Calculated properties

Sc₂Hf₄Ga₃N₃ (space group C2/c, No. 15) / r2SCAN / heat of formation: -1.29 eV per atom
EuTl₃ (space group Pm-3m, No. 221) / r2SCAN / absorptive part of the interband relative permittivity at 0.5 eV: 103 / absorptive part of the interband relative permittivity at 0.75 eV: 78 / absorptive part of the interband relative permittivity at 1 eV: 46 / absorptive part of the interband relative permittivity at 1.25 eV: 30 / absorptive part of the interband relative permittivity at 1.5 eV: 20 / absorptive part of the interband relative permittivity at 2 eV: 11